Computed values

rev-vdW-DF2//r2SCAN+rVV10 run on bare (110) face of molybdenum, reaction [CH3S]* + MoO2Cl2 → Cl* + [CH3S]MoO2Cl at a full inhibitor layer of methanethiol (bound by MeSH → CH3S* + ½ H2; 7.8 per nm²), less one molecule per cell,, 1.54 nm² supercell (remark: not checked against measurements) finished: overall energy change of reaction from isolated reactants to isolated products = 0.54 eV